Computed values

With HSE06 on r2SCAN geometries, we obtain for a Ga atom (bonded to 4 O; 3.78 Å from the defect) at interstitial H (charge -1; as H on metal; nearest metals Ga at 1.7 Å, Ga at 1.8 Å, Zn at 2.7 Å, Zn at 3.0 Å and Ga at 3.1 Å) in amorphous Ga-Zn oxide (Ga:Zn = 2:1) (remark: such values missed their lab check; a learned potential made the glass; usually not the lowest form at this charge) a C_Q(⁷¹Ga) of -16.9 MHz.
With LAK on r2SCAN geometries, we obtain for a Ga atom (bonded to 5 O; 2.64 Å from the defect) at interstitial H (charge +1; as a hydroxyl; nearest metals Ga at 2.5 Å, Ga at 2.6 Å, Ga at 2.8 Å, Ga at 2.9 Å and In at 3.1 Å) in amorphous In-Ga oxide (In:Ga = 1:2) (remark: such values missed their lab check; a learned potential made the glass; includes a lasting rearrangement of the glass) a C_Q(⁷¹Ga) of 15.6 MHz.
Calculations on a Ga atom (bonded to 5 O; to 4 O without the defect; 2.32 Å from the defect) at interstitial H (charge +1; as a hydroxyl; nearest metals Ga at 2.3 Å, Ga at 2.3 Å, Ga at 2.5 Å, Ga at 3.3 Å and Ga at 3.3 Å) in gallium zinc oxide (amorphous, 5 Ga per 1 Zn) with LAK on r2SCAN geometries (remark: such values missed their lab check; a learned potential made the glass) yield a C_Q(⁷¹Ga) of 15.8 MHz.
Calculations on a Ga atom (bonded to 4 O at 1.82 to 1.89 Å) in amorphous In-Ga oxide (In:Ga = 1:5) (defect-free, quenched sample 5) with r2SCAN (remark: such values missed their lab check; a learned potential made the glass) yield a C_Q(⁷¹Ga) of -18.0 MHz and an electric-field-gradient (EFG) asymmetry η of 0.62.
With LAK on r2SCAN geometries, we obtain for a Ga atom (bonded to 4 O; 3.36 Å from the defect) at an O vacancy holding two H (charge +2; as one H on metal and a hydroxyl; the missing O was bonded to 4 In; nearest metals In at 2.1 Å, In at 2.3 Å, In at 2.3 Å, In at 2.6 Å and Ga at 3.5 Å) in amorphous oxide with a metal composition of In:Ga:Zn = 3:1:2 (remark: such values missed their lab check; a learned potential made the glass; the sign means little, as η is near 1) a C_Q(⁷¹Ga) of 18.3 MHz.
Calculations on a Ga atom (bonded to 5 O; 3.59 Å from the defect) at interstitial H (charge +1; as a hydroxyl; nearest metals Zn at 2.3 Å, In at 2.4 Å, In at 2.6 Å, In at 2.7 Å and In at 3.5 Å) in amorphous oxide with a metal composition of In:Ga:Zn = 3:2:1 with LAK on r2SCAN geometries (remark: such values missed their lab check; a learned potential made the glass; the sign means little, as η is near 1) yield a C_Q(⁷¹Ga) of 6.0 MHz.
Calculations on a Ga atom (bonded to 4 O; 3.09 Å from the defect) at interstitial H (charge -1; as a hydroxyl; nearest metals Ga at 2.4 Å, Zn at 2.6 Å, In at 3.0 Å, Ga at 3.1 Å and Ga at 3.5 Å) in amorphous oxide with a metal composition of In:Ga:Zn = 1:2:1 with r2SCAN (remark: such values missed their lab check; a learned potential made the glass; it may ionize in a larger cell; metals trap two of the electrons, and in HSE06 such forms are almost never as stable as charge +1; the sign means little, as η is near 1) yield a C_Q(⁷¹Ga) of 16.4 MHz and an electric-field-gradient (EFG) asymmetry η of 0.94.
Calculations on a Ga atom (bonded to 4 O at 1.82 to 1.88 Å) (the 3rd highest in coupling of 3 such) in gallium zinc oxide (amorphous, 1 Ga per 1 Zn) (defect-free, quenched sample 5) with r2SCAN (remark: such values missed their lab check; a learned potential made the glass) yield a C_Q(⁷¹Ga) of -9.1 MHz and an electric-field-gradient (EFG) asymmetry η of 0.53.
Calculations on a Ga atom (bonded to 4 O at 1.81 to 1.87 Å) (the higher in coupling of 2 such) in amorphous oxide with a metal composition of In:Ga:Zn = 1:4:1 (defect-free, quenched sample 5) with r2SCAN (remark: such values missed their lab check; a learned potential made the glass) yield a C_Q(⁷¹Ga) of 11.3 MHz and an electric-field-gradient (EFG) asymmetry η of 0.85.
Calculations on a Ga atom (bonded to 5 O; 3.34 Å from the defect) at interstitial H (charge +1; as a hydroxyl; nearest metals Ga at 2.3 Å, Ga at 2.4 Å, Ga at 2.7 Å, Ga at 2.7 Å and Ga at 3.0 Å) in amorphous Ga2O3 (a-Ga2O3) with r2SCAN (remark: such values missed their lab check; a learned potential made the glass) yield a C_Q(⁷¹Ga) of -6.1 MHz and an electric-field-gradient (EFG) asymmetry η of 0.40.
Calculations on a Ga atom (bonded to 4 O; 2.47 Å from the defect) at an O vacancy with one H 2.9 Å away (charge -1; as H on metal; the missing O was bonded to 3 In; the metals nearest to the vacant site are In at 1.9 Å, In at 1.9 Å, In at 2.0 Å, Zn at 2.9 Å and Ga at 3.5 Å) in amorphous InGaZnO4 generated with a cooling rate of 3 K/ps with r2SCAN (remark: such values missed their lab check; a learned potential made the glass; metals trap two of the electrons, and in HSE06 such forms are almost never as stable as charge +1; includes a lasting rearrangement of the glass) yield a C_Q(⁷¹Ga) of 27.0 MHz and an electric-field-gradient (EFG) asymmetry η of 0.32.
With r2SCAN, we obtain for a Ga atom (bonded to 5 O at 1.89 to 2.13 Å) in amorphous oxide with a metal composition of In:Ga:Zn = 2:3:1 (defect-free, quenched sample 4) (remark: such values missed their lab check; a learned potential made the glass) a C_Q(⁷¹Ga) of -11.2 MHz and an electric-field-gradient (EFG) asymmetry η of 0.63.
With r2SCAN, we obtain for a Ga atom (with a share of the trapped electrons; neighbours O at 1.87, 1.91 and 1.98 Å; nearest metal Zn at 2.37 Å; 2.91 Å from the defect) at interstitial H (charge -1; as a hydroxyl; nearest metals Zn at 2.3 Å, Zn at 2.4 Å, Zn at 2.4 Å, Zn at 2.7 Å and Ga at 2.9 Å) in amorphous Ga-Zn oxide (Ga:Zn = 1:2) (remark: such values missed their lab check; a learned potential made the glass; it may ionize in a larger cell; metals trap two of the electrons, and in HSE06 such forms are almost never as stable as charge +1; includes a lasting rearrangement of the glass) a C_Q(⁷¹Ga) of 15.8 MHz and an electric-field-gradient (EFG) asymmetry η of 0.71.
With r2SCAN, we obtain for a Ga atom (bonded to 5 O; to 6 O without the defect; 2.13 Å from the defect) at an O vacancy (charge 0; the missing O was bonded to 2 In and 1 Ga; nearest metals In at 1.9 Å, In at 2.1 Å, Ga at 2.1 Å, In at 3.4 Å and In at 3.5 Å) in amorphous In-Ga oxide (In:Ga = 3:1) (remark: such values missed their lab check; a learned potential made the glass; it may ionize in a larger cell) a C_Q(⁷¹Ga) of -22.0 MHz and an electric-field-gradient (EFG) asymmetry η of 0.58.
Calculations on a Ga atom (bonded to 4 O at 1.79 to 1.94 Å) in amorphous In-Ga-Zn oxide (In:Ga:Zn = 2:1:2) (defect-free, quenched sample 7) with HSE06 on r2SCAN geometries (remark: such values missed their lab check; a learned potential made the glass) yield a C_Q(⁷¹Ga) of 34.0 MHz.
Calculations on a Ga atom (bonded to 5 O; to 4 O without the defect; 3.05 Å from the defect) at an O vacancy (charge 0; the missing O was bonded to 2 In and 1 Ga; nearest metals Ga at 1.7 Å, In at 1.9 Å, In at 2.4 Å, In at 3.0 Å and Ga at 3.1 Å) in indium gallium oxide (amorphous, 2 In per 1 Ga) with r2SCAN (remark: such values missed their lab check; a learned potential made the glass) yield a C_Q(⁷¹Ga) of -17.8 MHz and an electric-field-gradient (EFG) asymmetry η of 0.35.
Calculations on a Ga atom (bonded to 4 O at 1.77 to 1.88 Å) in amorphous oxide with a metal composition of In:Ga:Zn = 1:3:6 (defect-free, quenched sample 6) with HSE06 on r2SCAN geometries (remark: such values missed their lab check; a learned potential made the glass; the sign means little, as η is near 1) yield a C_Q(⁷¹Ga) of -17.2 MHz.
With HSE06 on r2SCAN geometries, we obtain for a Ga atom (bonded to 4 O at 1.81 to 1.87 Å) in amorphous oxide with a metal composition of In:Ga:Zn = 1:1:2 (defect-free, quenched sample 8) (remark: such values missed their lab check; a learned potential made the glass) a C_Q(⁷¹Ga) of 16.6 MHz.
Calculations on a Ga atom (neighbours O at 1.89, 1.95, 2.01 and 2.14 Å; H at 1.58 Å; nearest metal Ga at 2.81 Å; 1.58 Å from the defect) at an O vacancy with one H 3.6 Å away (charge -1; as H on metal; the missing O was bonded to 1 Ga and 3 Zn; the metals nearest to the vacant site are Zn at 1.2 Å, Ga at 1.6 Å, Zn at 2.4 Å, Ga at 3.0 Å and Ga at 3.5 Å) in amorphous oxide with a metal composition of In:Ga:Zn = 1:3:2 with HSE06 on r2SCAN geometries (remark: such values missed their lab check; a learned potential made the glass; metals trap two of the electrons, and in HSE06 such forms are almost never as stable as charge +1) yield a C_Q(⁷¹Ga) of -19.3 MHz and an electric-field-gradient (EFG) asymmetry η of 0.38.